Computed values

Formula  Space group  Theory  Cell volume per atom [Å3/atom]
Zn4AtI7  Cm  DFT-LDA  30.7